{"formula": "Ba3SiO5", "sg": "I4/mcm", "xc": "r²SCAN", "shear modulus [GPa]": 40, "elastic modulus [GPa]": 103}
{"formula": "Ta3Mn2", "sg": "I4/mmm", "xc": "r²SCAN", "shear modulus [GPa]": 117, "elastic modulus [GPa]": 303}
{"formula": "Zn2OS", "sg": "I-42d", "xc": "r²SCAN", "shear modulus [GPa]": 39, "elastic modulus [GPa]": 104}
{"formula": "As1 In3 S1 Se2", "sg": "#31", "xc": "r2SCAN+rVV10", "shear modulus [GPa]": 15, "elastic modulus [GPa]": 38}
{"formula": "AgAl3Sb2Te2", "sg": "P-4m2", "xc": "r2SCAN+rVV10", "shear modulus [GPa]": 22, "elastic modulus [GPa]": 58}
{"formula": "Li3 Ni4 O8 Sb1", "sg": "#12", "xc": "r2SCAN+U", "shear modulus [GPa]": 80, "elastic modulus [GPa]": 202}
{"formula": "chalcopyrite CuInTe2", "xc": "r²SCAN", "shear modulus [GPa]": 22, "elastic modulus [GPa]": 57, "measured": "Young's modulus = 64 GPa (chalcopyrite, ultrasound)"}
{"formula": "RbPt4Sn12", "sg": "Im-3", "xc": "r²SCAN", "shear modulus [GPa]": 13, "elastic modulus [GPa]": 37}
{"formula": "C2 Ga1 Ti4", "sg": "#63", "xc": "r2SCAN+rVV10", "shear modulus [GPa]": 123, "elastic modulus [GPa]": 301}
{"formula": "Cl4 Cs2 Mn1", "sg": "#139", "xc": "r2SCAN+U+rVV10", "shear modulus [GPa]": 8, "elastic modulus [GPa]": 22}
{"formula": "Co3 Sn2", "sg": "#62", "xc": "GGA-PBEsol", "shear modulus [GPa]": 79, "elastic modulus [GPa]": 205}
{"formula": "Sb3 Sc4 Te1", "sg": "#65", "xc": "r2SCAN+rVV10", "shear modulus [GPa]": 44, "elastic modulus [GPa]": 110}
{"formula": "PrPtIn", "sg": "P-62m", "xc": "r²SCAN", "shear modulus [GPa]": 34, "elastic modulus [GPa]": 91}
{"formula": "C1 Mn3 Sn1", "sg": "#221", "xc": "r²SCAN", "shear modulus [GPa]": 62, "elastic modulus [GPa]": 153}
{"formula": "Ni2 Sc1", "sg": "#227", "xc": "r²SCAN", "shear modulus [GPa]": 68, "elastic modulus [GPa]": 178}
{"formula": "Al1 Sb3 Zr5", "sg": "#193", "xc": "r²SCAN", "shear modulus [GPa]": 72, "elastic modulus [GPa]": 179}